Ni4Fe4Ge3O16 in Pm was studied in r2SCAN (remark: the magnetic order is undecided), where its maximum local magnetic moment equals 3.88 μB, its magnetic polarization J equals 0.75 T and its magnetic energy difference ΔE = E$_{other}$ − E$_{FM}$ (lowest-energy other order) equals -124 meV per magnetic atom. F7 Li1 Mn2 Ni1 in P$\bar{1}$ was studied in HSE06, where its average volume per atom equals 12.0 Å³/atom.